When AuBe5-type GdCu$_{5}$ is calculated with r2SCAN, the largest spin moment within a sphere is 7.07 μB.
When La$_{2}$MnIr$_{4}$Ge$_{3}$ in #115 is calculated with r2SCAN, the largest spin moment within a sphere is 3.65 μB.
We ran r2SCAN+U on Mg$_{2}$MnNbO$_{6}$ in #1 and found that its largest spin moment within a sphere is 3.31 μB.
When Zr$_{2}$CoPd in #38 is calculated with r2SCAN, the largest spin moment within a sphere is 1.12 μB.